Computed values

ZnSiSe$_3$ (space group R3c) / PBE / lattice constant a: 6.460 Å / lattice constant c: 17.37 Å / density: 5.242 g/cm³ / mean distance to the nearest neighbour: 2.453 Å / shortest distance between two atoms: 2.421 Å
α-cristobalite SiO2 (space group P41212), B substituting for Si, 1 in 8 / PBE / lattice constant a: 4.988 Å / lattice constant c: 6.875 Å / mean distance from the doped site to its 4 nearest neighbours: 1.462 Å / change in volume per atom: -5.710 %
SnSiGe$_2$ (space group Pm) / r2SCAN / lattice constant a: 7.154 Å / lattice constant b: 4.129 Å / lattice constant c: 10.12 Å / β of the conventional cell: 90.11 °
HfZrN$_2$ (space group P-3m1), titanium substituting for hafnium, 1 in 8 / r2SCAN / lattice constant a: 3.149 Å / lattice constant c: 10.88 Å / mean distance from the doped site to its 6 nearest neighbours: 2.242 Å / change in volume per atom: -0.901 %
RbYCdAs$_2$ (space group Cmc2$_1$) / PBEsol / lattice constant a: 4.130 Å / lattice constant b: 14.96 Å / lattice constant c: 8.610 Å / density: 5.454 g/cm³ / mean distance to the nearest neighbour: 2.880 Å / shortest distance between two atoms: 2.752 Å
TiGeSi (space group C2/c) / LDA / lattice constant a: 4.844 Å / lattice constant b: 8.311 Å / lattice constant c: 4.914 Å / density: 5.730 g/cm³ / mean distance to the nearest neighbour: 2.545 Å / β of the conventional cell: 119.5 °
TiRu3O8 (space group Cmmm) / PBEsol / lattice constant a: 6.541 Å / lattice constant b: 6.556 Å / lattice constant c: 5.812 Å
W2SSe2Te (space group P3m1) / r²SCAN+D3(BJ) / lattice constant a: 3.321 Å / lattice constant c: 13.15 Å
GaAl6As7 (space group Cm) / PBE / lattice constant a: 7.029 Å / lattice constant b: 4.058 Å / lattice constant c: 23.27 Å
Nb$_5$CN$_4$ (space group I4/m) / PBE / lattice constant a: 7.039 Å / lattice constant c: 4.414 Å / density: 8.088 g/cm³ / mean distance to the nearest neighbour: 2.180 Å / shortest distance between two atoms: 2.160 Å
Ga$_2$AsSb (space group P3m1), zinc substituting for gallium (next to 3 As and 1 Sb), 1 in 18 / PBE / lattice constant a: 4.207 Å / lattice constant c: 6.981 Å / mean distance from the doped site to its 4 nearest neighbours: 2.561 Å / change in volume per atom: -0.497 %
Sb$_4$S$_3$Te$_3$, two-dimensional (2D) nanosheet / PBE / lattice constant a: 4.125 Å / lattice constant b: 7.145 Å / height between the outermost atoms: 7.198 Å